r²SCAN+rVV10 gives a neutral native O interstitial (Oᵢ) in SnCd₂Si₂O₈ (No. 12) (supercell size: 26 atoms, reference: pure elements) (remark: doubtful: it includes the strain energy of another functional's geometry) a formation energy of 1.08 eV.
PBEsol gives a neutral Ge monovacancy (V_Ge) (next to 4 Ge, 1 Nb, 1 Si and 4 W) in WNbGe₂Si₂ (No. 99) (supercell size: 24 atoms, reference: pure elements) a formation energy of 2.56 eV.
r2SCAN gives a neutral Pd vacancy in PdTe (R3m) (30-atom cell, Te-rich) a formation energy of 0.20 eV.
PBEsol gives a neutral Si vacancy in La2CoSi (R3m) (28-atom cell, from the pure elements) a formation energy of 2.81 eV.
PET-MAD-S 1.6 (machine-learned potential) predicts that neutral interstitial He (Heᵢ) in AlAuHf (No. 157) (supercell size: 27 atoms, reference: pure elements) has a formation energy of 2.62 eV.
r2SCAN gives a neutral K monovacancy (V_K) (site 3 of 3) in Ag₂K₃RbSb₂ (No. 6) (supercell size: 32 atoms, reference: pure elements) a formation energy of 1.81 eV.
HSE06 predicts that a neutral Co-on-Ir antisite in W2IrCo (P4/mmm) (32-atom cell, from the pure elements) (remark: doubtful: it includes the strain energy of another functional's geometry) has a formation energy of 1.87 eV.
OFR2 gives a neutral In-on-Sr antisite in Sr2Pt4Zn3In (P-4m2) (30-atom cell, from the pure elements) (remark: doubtful: it includes the strain energy of another functional's geometry) a formation energy of 2.29 eV.
PBEsol predicts that a neutral Fe monovacancy (V_Fe) in Fe₂UB₆ (No. 71) (supercell size: 27 atoms, reference: pure elements) has a formation energy of 2.64 eV.
r2SCAN predicts that neutral interstitial N (Nᵢ) in FeMg₂O₄ (No. 141) (supercell size: 28 atoms, reference: pure elements) has a formation energy of 1.38 eV.
LDA gives a neutral native N interstitial (Nᵢ) in Ga₅In₃N₈ (No. 6) (supercell size: 32 atoms, reference: pure elements) (remark: doubtful: it includes the strain energy of another functional's geometry) a formation energy of 2.95 eV.
optB88-vdW predicts that a neutral Se monovacancy (V_Se) (next to 3 Bi) in Bi₂In₂Se₅ (No. 164) (supercell size: 36 atoms, reference: pure elements) (remark: doubtful: it includes the strain energy of another functional's geometry) has a formation energy of 1.29 eV.
SevenNet-0 (machine-learned potential) gives a neutral Ir vacancy in Y2Ir3Ga (P63/mmc) (36-atom cell, from the pure elements) a formation energy of 2.07 eV.
revTPSS predicts that a neutral Rh monovacancy (V_Rh) in Zn₄RhY (No. 216) (supercell size: 24 atoms, reference: pure elements) (remark: doubtful: it includes the strain energy of another functional's geometry) has a formation energy of 3.32 eV.
r2SCAN gives a neutral Te vacancy (site 1 of 2) in Y8SiBi3Te4 (R-3m) (32-atom cell, from the pure elements) a formation energy of 4.27 eV.
PBEsol gives neutral interstitial H (Hᵢ) in AlV₃C₂ (No. 194) (supercell size: 48 atoms, reference: pure elements) a formation energy of 0.29 eV.